{"formula": "GaAl2PAs2", "sg": "Immm", "case": "(100) surface, 5.4 Å film", "xc": "GGA-PBEsol", "E_vac − EF [eV]": 4.72}
{"formula": "(100) monoclinic Nb₂Al₃ surface", "sg": "C2/m", "case": "3.5 Å film", "xc": "GGA-PBEsol", "E_vac − EF [eV]": 3.91}
{"formula": "(100) tetragonal TaNb₄Ge₃ surface", "sg": "I4/mcm", "case": "10.1 Å film", "xc": "r²SCAN+D3(BJ)", "E_vac − EF [eV]": 4.28}
{"formula": "(010) orthorhombic Ba₂Cu₃O₅ surface", "sg": "Immm", "case": "5.9 Å film", "xc": "r²SCAN", "E_vac − EF [eV]": 3.80}
{"formula": "Mg4Ag5Sn", "sg": "P4/mmm", "case": "(110) surface, 9.6 Å film", "xc": "GGA-PBEsol", "E_vac − EF [eV]": 4.13}
{"formula": "(001) tetragonal WRh₂ surface", "sg": "I4₁/amd", "case": "17.2 Å film", "xc": "r²SCAN+SOC", "E_vac − EF [eV]": 4.97}
{"formula": "(0001) hexagonal Fe₃Pt surface", "sg": "P6₃/mmc", "case": "10.6 Å film", "xc": "GGA-PBEsol", "E_vac − EF [eV]": 5.03}
{"formula": "(001) orthorhombic TaNiGe surface", "sg": "Pnma", "case": "7.1 Å film", "xc": "r²SCAN", "E_vac − EF [eV]": 4.33}